DFT results

r²SCAN predicts that TiVO4 (Pnc2) has a net magnetic moment of 0.17 μB per atom.
r²SCAN gives CaPt5Sn (R-3m) a volume of 18.3 Å³ per atom.
HSE06 predicts that Na4NiPdP4 (C2/m) has a calculated least direct gap of 1.22 eV.
GGA-PBEsol gives Fe2GaAl (Fm-3m) a volume of 11.6 Å³ per atom.
r²SCAN predicts that Si7O2N7H3 (P1) has a net magnetic moment of 0.00 μB per atom.
r²SCAN+rVV10 gives ordered Ta1.5Nb0.5Te (Pmma) a formation energy of -0.30 eV per atom.
PBE+U gives distorted rutile CrF2 (P21/c) a density of 3.58 g/cm³. Experimentally, CrF2 (P21/c) has a density of 3.79 g/cm³ (298 K).
r²SCAN gives BaCrHO2 (P4/mmm) a volume of 12.1 Å³ per atom.
GGA-PBE predicts that ZrNbMoB7 (R-3m) has a shear modulus of 199 GPa and a Young's modulus of 480 GPa.
r²SCAN gives LiPtZn2 (Fm-3m) a volume of 13.7 Å³ per atom.
HSE06 gives Mg2CdWN4 (Pmn21) a calculated least direct gap of 3.93 eV.
HSE06 predicts that elpasolite Rb2NaYF6 (Fm-3m) has a formation energy of -3.45 eV per atom.
r²SCAN predicts that Li2IrSb (F-43m) has a net magnetic moment of 0.00 μB per atom.
r²SCAN+U+rVV10 predicts that thortveitite-type Mn2P2O7 has a net magnetic moment of 0.00 μB per atom.
r²SCAN predicts that ordered Cs0.75Rb0.25Sn (R3m) has a net magnetic moment of 0.00 μB per atom.
r²SCAN predicts that Zr6RhSb2 (P-62m) has a net magnetic moment of 0.00 μB per atom.
r²SCAN+U gives LiFeAsO4 (Imma) a calculated least direct gap of 2.34 eV.
GGA-PBE predicts that ZnMnFe2O6 (R3) has a largest atomic moment of 3.52 μB, a magnetisation of 0.00 T and a lead of parallel spins over the best other order of -159.3 meV per magnetic atom.
r²SCAN gives LiB (Pn-3m) a formation energy of -0.03 eV per atom.
r²SCAN gives Li3SbO4 (P2/c) an energy to give off solid Li2O of 0.96 eV per formula unit.
r²SCAN predicts that GdNpO4 (P4/mmm) (remark: the magnetic order is undecided) has a largest atomic moment of 6.87 μB, a magnetisation of 1.36 T and a lead of parallel spins over the best other order of 0.0 meV per magnetic atom.
r²SCAN gives NiPtTe (Pnma) a volume of 16.6 Å³ per atom.
HSE06 gives BeVAsO6 (P1) a calculated least direct gap of 4.20 eV.
GGA-PBE predicts that LiSmSe2 (R-3m) has a density of 5.38 g/cm³.